First-principles data

cassiterite (SnO<sub>2</sub>), Sn-site Fe, charge 0, spin 2, about D2h symmetry, nucleus: O with 1 Fe at 1.91 Å and 2 Sn at 2.11 to 2.12 Å, 1.91 Å from the atom with the most spin, mean of 4 alike | PBEsol on HSE06 geometries | isotropic ¹⁷O hyperfine coupling a: -4.81 MHz | axial ¹⁷O hyperfine coupling b (A∥ = a + 2b): 2.18 MHz | quadrupole coupling eQVzz/h of ¹⁷O: 6.26 MHz | net spin on the atom (in its Voronoi cell): 0.079 electrons
alpha-quartz SiO<sub>2</sub>, O-site F adjacent to Si-site Ge, charge 0, spin 1/2, about C1 symmetry, nucleus: O with 1 Si at 1.60 Å and 1 Ge at 1.75 Å, 1.75 Å from the atom with the most spin | r²SCAN on HSE06 geometries (remark: in a test radical the isotropic part was over 25% off the all-electron value) | isotropic ¹⁷O hyperfine coupling a: -82.5 MHz | axial ¹⁷O hyperfine coupling b (A∥ = a + 2b): -18.2 MHz
rutile TiO<sub>2</sub>, Ti-site Cu, charge -1, spin 1, about D2h symmetry, nucleus: O with 2 Ti at 1.90 to 1.92 Å and 1 Cu at 1.99 Å, 1.99 Å from the atom with the most spin, mean of 4 alike | PBEsol on HSE06 geometries | isotropic ¹⁷O hyperfine coupling a: -19.5 MHz | axial ¹⁷O hyperfine coupling b (A∥ = a + 2b): -12.3 MHz | quadrupole coupling eQVzz/h of ¹⁷O: -3.94 MHz | net spin on the atom (in its Voronoi cell): 0.155 electrons
HfZrO4 (Pc), vacancy of O next to a vacancy of O, polar orthorhombic phase, Hf and Zr in alternate (001) planes, charge +1, spin 1/2, on the O site with 1 Hf and 2 Zr at a mean 2.11 Å and the O site with 2 Hf and 2 Zr at a mean 2.19 Å, about C1 symmetry, nucleus: O with 2 Hf at 2.06 to 2.11 Å and 1 Zr at 2.11 Å, 3.29 Å from the atom with the most spin | HSE06 | isotropic ¹⁷O hyperfine coupling a: -6.60 MHz | axial ¹⁷O hyperfine coupling b (A∥ = a + 2b): -3.68 MHz | quadrupole coupling eQVzz/h of ¹⁷O: 1.16 MHz | field-gradient asymmetry η: 0.15 | net spin on the atom (in its Voronoi cell): 0.038 electrons | net s spin on the atom (in its PAW sphere): 0.001 electrons
β-Ga2O3 (C2/m), Mg on Ga's site next to a vacancy of O, charge 0, spin 1/2, on the O site with 3 Ga at a mean 1.91 Å and the Ga site with 6 O at a mean 2.00 Å, about C1 symmetry, nucleus: O with 3 Ga at 1.84 to 1.95 Å, 1.84 Å from the atom with the most spin | DD-PBE0 on HSE06 geometries (remark: this charge is never the stable one) | isotropic ¹⁷O hyperfine coupling a: -48.6 MHz | axial ¹⁷O hyperfine coupling b (A∥ = a + 2b): -10.3 MHz | quadrupole coupling eQVzz/h of ¹⁷O: 6.73 MHz | net spin on the atom (in its Voronoi cell): 0.062 electrons
α-Al<sub>2</sub>O<sub>3</sub> (R-3c, #167), Al-site C adjacent to an Al vacancy, charge +1, spin 3/2, about C1 symmetry, nucleus: O with 3 Al at 1.87 to 1.98 Å, with the most spin | HSE06 (remark: a state with opposed spins is lower; the ground state is unsure) | isotropic ¹⁷O hyperfine coupling a: -17.6 MHz | axial ¹⁷O hyperfine coupling b (A∥ = a + 2b): -40.6 MHz | quadrupole coupling eQVzz/h of ¹⁷O: -12.7 MHz | field-gradient asymmetry η: 0.21 | net spin on the atom (in its Voronoi cell): 0.785 electrons | net s spin on the atom (in its PAW sphere): 0.012 electrons
beta-Si3N4 (P63/m), C on Si's site next to O on N's site, charge -2, spin 1/2, on the N site with 3 Si at a mean 1.74 Å, about C1 symmetry, nucleus: O with 2 Si at 1.59 to 1.64 Å, part of the defect, 2.4 Å from the atom with the most spin | HSE06 | isotropic ¹⁷O hyperfine coupling a: -26.9 MHz | axial ¹⁷O hyperfine coupling b (A∥ = a + 2b): -4.31 MHz | quadrupole coupling eQVzz/h of ¹⁷O: -5.08 MHz | field-gradient asymmetry η: 0.66 | net spin on the atom (in its Voronoi cell): 0.029 electrons | net s spin on the atom (in its PAW sphere): 0.003 electrons
ZnGaInO<sub>4</sub> (P2/m, #10), Ga-site Fe, Ga and Zn ordered in rows, charge 0, spin 5/2, about Cs symmetry, nucleus: O with 1 Ga at 1.87 Å, 2 Zn at 1.98 Å and 1 Fe at 2.17 Å, 2.17 Å from the atom with the most spin | DD-PBE0 on HSE06 geometries | isotropic ¹⁷O hyperfine coupling a: -7.41 MHz | axial ¹⁷O hyperfine coupling b (A∥ = a + 2b): -2.79 MHz | net spin on the atom (in its Voronoi cell): 0.067 electrons
monoclinic ZrO<sub>2</sub>, O-site N, charge 0, spin 1/2, on the O site with 3 Zr at a mean 2.09 Å, about C1 symmetry, nucleus: O with 3 Zr at 2.05 to 2.15 Å, 2.83 Å from the atom with the most spin | HSE06 (remark: this charge is never the stable one) | isotropic ¹⁷O hyperfine coupling a: -5.57 MHz | axial ¹⁷O hyperfine coupling b (A∥ = a + 2b): -4.15 MHz | net spin on the atom (in its Voronoi cell): 0.024 electrons | net s spin on the atom (in its PAW sphere): 0.001 electrons | net p spin on the atom (in its PAW sphere): 0.020 electrons
monoclinic HfO2 (P21/c), N on O's site, charge 0, spin 1/2, on the O site with 3 Hf at a mean 2.08 Å, about C1 symmetry, nucleus: O with 3 Hf at 2.03 to 2.15 Å, 2.78 Å from the atom with the most spin | PBEsol on HSE06 geometries (remark: this charge is never the stable one) | isotropic ¹⁷O hyperfine coupling a: -10.1 MHz | axial ¹⁷O hyperfine coupling b (A∥ = a + 2b): -7.20 MHz | quadrupole coupling eQVzz/h of ¹⁷O: 0.80 MHz | net spin on the atom (in its Voronoi cell): 0.045 electrons
ZnO, Zn-site vanadium, charge +2, spin 1/2, about Cs symmetry, nucleus: O with 1 V at 1.82 Å and 3 Zn at 2.10 Å, 1.82 Å from the atom with the most spin | r²SCAN on HSE06 geometries (remark: in a test radical the isotropic part was over 25% off the all-electron value) | isotropic ¹⁷O hyperfine coupling a: -0.16 MHz | axial ¹⁷O hyperfine coupling b (A∥ = a + 2b): -6.52 MHz
tetragonal SrTiO3 (I4/mcm), vacancy of Sr, charge -1, spin 1/2, about C1 symmetry, nucleus: O with 2 Ti at 1.86 to 1.98 Å and 3 Sr at 2.68 to 2.83 Å, 2.79 Å from the atom with the most spin, mean of 2 alike | PBEsol on HSE06 geometries (remark: this charge is never the stable one; some of the distortion may be the host's own) | isotropic ¹⁷O hyperfine coupling a: -1.98 MHz | axial ¹⁷O hyperfine coupling b (A∥ = a + 2b): -6.23 MHz | quadrupole coupling eQVzz/h of ¹⁷O: -0.33 MHz | net spin on the atom (in its Voronoi cell): 0.039 electrons
Si<sub>2</sub>N<sub>2</sub>O (Cmc2<sub>1</sub>, #36), antisite N on the O sublattice adjacent to the H interstitial, charge -1, spin 1/2, about Cs symmetry, nucleus: O with 2 Si at 1.62 to 1.63 Å, 3.81 Å from the atom with the most spin, mean of 2 alike | DD-PBE0 on HSE06 geometries (remark: this charge is never the stable one) | isotropic ¹⁷O hyperfine coupling a: -10.0 MHz | axial ¹⁷O hyperfine coupling b (A∥ = a + 2b): -0.29 MHz | quadrupole coupling eQVzz/h of ¹⁷O: -5.45 MHz | net spin on the atom (in its Voronoi cell): 0.004 electrons
MgO, native O interstitial, charge -1, spin 1/2, about D3d symmetry, nucleus: O with 3 Mg at 1.85 Å and 1 O at 1.88 Å, part of the defect and with the most spin, mean of 2 alike | PBEsol on HSE06 geometries (remark: this charge is never the stable one) | isotropic ¹⁷O hyperfine coupling a: -111 MHz | axial ¹⁷O hyperfine coupling b (A∥ = a + 2b): -73.1 MHz | quadrupole coupling eQVzz/h of ¹⁷O: -6.60 MHz | net spin on the atom (in its Voronoi cell): 0.446 electrons
tetragonal GeO<sub>2</sub>, Ge vacancy, charge -3, spin 1/2, about C1 symmetry, nucleus: O with 3 Ge at 1.87 to 1.91 Å, 2.67 Å from the atom with the most spin | DD-PBE0 on HSE06 geometries | isotropic ¹⁷O hyperfine coupling a: -3.40 MHz | axial ¹⁷O hyperfine coupling b (A∥ = a + 2b): -3.36 MHz | quadrupole coupling eQVzz/h of ¹⁷O: 7.64 MHz | net spin on the atom (in its Voronoi cell): 0.016 electrons
zircon-type HfSiO<sub>4</sub>, O-site N, charge +3, spin 1, about C1 symmetry, nucleus: O with 1 Si at 1.63 Å and 2 Hf at 2.10 to 2.26 Å, 2.88 Å from the atom with the most spin | r²SCAN on HSE06 geometries (remark: this charge is never the stable one; a lower, rearranged state exists; in a test radical the isotropic part was over 25% off the all-electron value) | isotropic ¹⁷O hyperfine coupling a: -1.98 MHz | axial ¹⁷O hyperfine coupling b (A∥ = a + 2b): -1.21 MHz